Calculated properties

C18H10S4 [P-1] (at 2 GPa) was studied in LDA, where its calculated band gap equals 0.73 eV.
V2CrFe [Fm-3m] (+4.5% shear strain between [110] and [001]) was studied in PBEsol, where its calculated band gap equals 0.00 eV.
Within PBEsol, RuPt5 [C2/m] (at 16 GPa) is found to have a calculated band gap of 0.00 eV.
ordered Sn0.75Ge0.25Se [R3m] was studied in WC, where its calculated band gap equals 0.00 eV.
Fe5Ni6Ge [Immm] was studied in PBEsol, where its calculated band gap equals 0.00 eV.
SnPb4SeTe4 [I4/mmm] was studied in HSE06, where its calculated band gap equals 0.79 eV.
Within HSE06, Ni2OCl2 [I4_1/amd] is found to have a calculated band gap of 2.92 eV.
TiW2S2Se4 [P3m1] was studied in rev-vdW-DF2, where its calculated band gap equals 0.00 eV.
V2AgO6 [P-1] was studied in HSE06, where its calculated band gap equals 1.82 eV.
Al5PAs3Sb [Imm2] was studied in HSE12s+SOC, where its calculated band gap equals 1.50 eV.
Within HSE06, D1a TiCu4 (+4.5% biaxial strain in the (001) plane) is found to have a calculated band gap of 0.00 eV.
WNb2S4Se2 [P3m1] (+3% biaxial strain in the (0001) plane) was studied in rev-vdW-DF2, where its calculated band gap equals 0.00 eV.
Within HSE06, Ag2CdSiS3Te [Cm] (+1.6% biaxial strain in the (001) plane) is found to have a calculated band gap of 1.50 eV.
NbVO5 [P4/nmm] was studied in HSE06, where its calculated band gap equals 3.05 eV.
In the lab, AgTlTe2 (phase not stated) shows a band gap of 0.6 eV. Within AM05, chalcopyrite AgTlTe2 is found to have a calculated band gap of 0.00 eV.
Cu2Cd2PSb [R3m] was studied in N12-SX, where its calculated band gap equals 0.00 eV.
Within GW (G₀W₀@HSE06), CSe2 [Pbcn] is found to have a calculated band gap of 4.83 eV.
Within MS-B86bl, B4N2PAs [Cm] is found to have a calculated band gap of 0.43 eV.
Within r2SCAN, MnFe8Pt2Pd [Amm2] (+4.5% shear strain between [001] and [010]) (remark: not the ground state) is found to have a calculated band gap of 0.00 eV.
Within MN12-SX, PbZn3SSe3 [Pmm2] (+1.5% uniaxial strain along [010]) is found to have a calculated band gap of 1.37 eV.
When unstrained SbSeI (Pnma) is measured, the optical gap is 1.66 eV (single crystal, 300 K, optical transmission). SbSeI [Pnma] (+2.25% biaxial strain in the (001) plane) was studied in LDA (remark: doubtful: the k-points may have missed a band edge, or a crossing of bands), where its calculated band gap equals 1.20 eV.
C7H6ClNO2 [P-1] (at 1.5 GPa) was studied in rVV10, where its calculated band gap equals 3.28 eV.
RePd5Si [P4/mmm] was studied in v2-sregTM, where its calculated band gap equals 0.00 eV.
Within HSE06, NbMoAl6 [P4/mmm] (-3% uniaxial strain along [001]) is found to have a calculated band gap of 0.00 eV.
Within HSE06, MgZr3As [Pm-3m] is found to have a calculated band gap of 0.00 eV.
As measured, RuP4 (r, CdP4 type, P21/c) has a band gap of 0.38 eV (powder, 300 to 500 K, thermal gap, twice the resistivity activation energy, resistivity vs temperature). RuP4 [C222_1] was studied in WC, where its calculated band gap equals 0.71 eV.
Within PBEsol, BaLa5S8 [I-4] is found to have a calculated band gap of 0.00 eV.
Li2SrCrO4 [I-42m] was studied in HSE06, where its calculated band gap equals 3.77 eV.
ScRhGe [P-62m] was studied in HISS, where its calculated band gap equals 0.00 eV.
Within HSE06, Y3Sc2Ga2N7 [I4/mmm] is found to have a calculated band gap of 1.25 eV.
When NiTi (austenite, Pm-3m) at ambient pressure is measured, the band gap is 0 eV (metallic, no gap). Within HSE06, B2 NiTi (at 16 GPa) is found to have a calculated band gap of 0.00 eV.
Nb4Ag [I4/m] (on the lattice of Mo4Ag) was studied in r2SCAN+SOC, where its calculated band gap equals 0.00 eV.